Computed values

r²SCAN+rVV10 gives Cu (111) deposited on SnO2 (100) (remark: this method failed a lab check: a work of adhesion's change between two substrates) a work of separation of 1.30 J/m², a work of adhesion (at most twice the metal's surface energy) of 1.30 J/m² and a contact angle of 107 degrees.

r²SCAN+rVV10 predicts that hexagonal TiSe (10-10) on top of tetragonal Sr4As2O (001) (remark: this method failed a lab check: work of separation) has a work of separation of 0.58 J/m².

r²SCAN+rVV10 gives orthorhombic Mg2SiO4 (010) on top of rhombohedral InGaZnO4 (11-20) a work of separation of 1.41 J/m², a shortest distance across of 1.87 Å and an interface dipole of -0.20 eV.

r²SCAN+rVV10 gives Nb(110) on Li2O(111) (antifluorite structure) (remark: this method failed a lab check: a work of adhesion's change between two substrates) a work of separation of 0.79 J/m², a work of adhesion (at most twice the metal's surface energy) of 0.79 J/m² and a contact angle of 133 degrees.

r²SCAN+rVV10 predicts that Cmc21 WP2(010) on R-3m YOF(0001) (remark: this method failed a lab check: work of separation) has a work of separation of 0.34 J/m².

r²SCAN+rVV10 gives Im-3m W(100) on Fm-3m TaN(100) a work of separation of 6.41 J/m², a shortest distance across of 2.14 Å and a contact potential of 1.10 eV.

r²SCAN+rVV10 gives hexagonal HfB2 (0001) on top of 6H SiC (0001)B (remark: this method failed a lab check: work of separation) a work of separation of 6.16 J/m².

r²SCAN+rVV10 gives cubic Laves phase MgCu2 (111) on top of trigonal CaMg2As2 (0001) (remark: this method failed a lab check: work of separation) a work of separation of 1.36 J/m².

r²SCAN+rVV10 predicts that rhombohedral GeSb2Te4 (0001) on top of orthorhombic In4Se3 (100) has a work of separation of 0.45 J/m², a shortest distance across of 2.88 Å and an interface dipole of -0.07 eV.

r²SCAN+rVV10 gives tetragonal CdZnTe2 (100) [zincblende (110)] on top of tetragonal BiOF (001) a work of separation of 0.32 J/m², a shortest distance across of 2.39 Å and an interface dipole of 0.59 eV.

r²SCAN+rVV10 gives hexagonal AuSn (0001) on top of monoclinic GdNbO4 (010) (remark: this method failed a lab check: work of separation) a work of separation of 0.29 J/m².

r²SCAN+rVV10 gives orthorhombic PtSi (101) on top of monoclinic LaTaO4 (100) (remark: this method failed a lab check: work of separation) a work of separation of 0.98 J/m².

r²SCAN+rVV10 gives Pd (001) deposited on ZrSi (111) (remark: this method failed its lab check) a work of separation of 4.56 J/m², a work of adhesion (at most twice the metal's surface energy) of 4.20 J/m² and a contact angle of 0 degrees.

r²SCAN+rVV10 gives F-43m ZnTe(110) on Fm-3m CaO(100) a work of separation of 0.36 J/m², a shortest distance across of 1.98 Å and an interface dipole of 1.91 eV.

r²SCAN+rVV10 gives hexagonal Hf (0001) on top of α-Th (111) a work of separation of 2.95 J/m², a shortest distance across of 3.03 Å and a contact potential of 1.09 eV.

r²SCAN+rVV10 gives rhombohedral SnSb2Te4 (0001) on top of pyrochlore-type La2Zr2O7 (110) a work of separation of 0.26 J/m², a shortest distance across of 3.21 Å and an interface dipole of 0.03 eV.

r²SCAN+rVV10 predicts that cubic TmAu (110) on top of monoclinic La2SiO5 (100) (remark: this method failed a lab check: work of separation) has a work of separation of 1.31 J/m².

r²SCAN+rVV10 gives Pnma LaScO3(100) on P-4m2 InGaSb2(100) [zincblende (110)] a work of separation of 0.47 J/m², a shortest distance across of 2.23 Å and an interface dipole of -0.85 eV.

r²SCAN+rVV10 gives CsCl-type TbMg (110) on top of tetragonal Ag2BaGeS4 (110) (remark: this method failed a lab check: work of separation) a work of separation of 1.96 J/m².

r²SCAN+rVV10 predicts that V (110) deposited on Ta2O5 (100) (remark: this method failed a lab check: a work of adhesion's change between two substrates) has a work of separation of 2.89 J/m², a work of adhesion (at most twice the metal's surface energy) of 2.89 J/m² and a contact angle of 91 degrees.

r²SCAN+rVV10 predicts that orthorhombic Ti3B4 (001) on top of NaCl-type HoAs (100) has a work of separation of 1.74 J/m², a shortest distance across of 2.63 Å and a contact potential of -0.32 eV.

r²SCAN+rVV10 gives Cd (0001) deposited on LiTaO3 (10−10) (remark: this method failed a lab check: a work of adhesion's change between two substrates) a work of separation of 0.33 J/m², a work of adhesion (at most twice the metal's surface energy) of 0.33 J/m² and a contact angle of 106 degrees.

r²SCAN+rVV10 gives La (111) deposited on Ti5Si3 (10−10) a work of separation of 2.70 J/m², a work of adhesion (at most twice the metal's surface energy) of 1.70 J/m², a contact angle of 0 degrees and a spacing of 2.30 Å.

r²SCAN+rVV10 predicts that antifluorite Ir2P (100) on top of hexagonal WS2 (0001) (remark: this method failed a lab check: work of separation) has a work of separation of 1.75 J/m².